compound, space group, system, theory, remark, result
Ti3MoCo2Si3, Amm2, "under biaxial strain of +2% in the (001) plane, other dimensions fixed", r2SCAN, -, "density of states within about 0.2 eV of the Fermi level 0.581 states/eV per atom; energy relative to the unstrained cell 14.32 meV/atom; mean in-plane stress, positive in tension 8.068 GPa"
Bi3AsS3, P21/m, -, r2SCAN, -, energy of formation -0.27 eV/atom
MgAu5Ag2, I4/mmm, +1.5% (100) biaxial strain, r2SCAN, -, computed band gap 0.00 eV
SrNiPdSi, P63mc, -, PET-OMat-S (machine-learned potential), without LO-TO splitting, top optical phonon 312 cm-1
LaAlRu2O6, R3, -, r2SCAN, -, density 6.927 g/cm³; mean distance to the nearest neighbour 1.970 Å; lattice constant a 5.353 Å; lattice constant c 13.45 Å; mean distance from the Al site to its 6 nearest neighbours 1.912 Å
VMo2TaSe8, P3m1, -, mBEEF, -, net moment 0.15 μB/atom
AgAuAl, Cmcm, -, LDA, doubtful: it includes the strain energy of another functional's geometry, energy relative to the Fmm2 order -12.54 meV/atom
γ′-TiCo3, -, "+2.4% uniaxial deformation along [111], cell otherwise fixed", r2SCAN, doubtful, "density of states within about 0.2 eV of the Fermi level 0.824 states/eV per atom; mean Fermi velocity 2.765 10⁵ m/s; spin polarisation near the Fermi level -92.98 %; largest spin moment on one atom 1.312 μB; energy relative to the unstrained cell 7.631 meV/atom; uniaxial stress, positive in tension 8.572 GPa"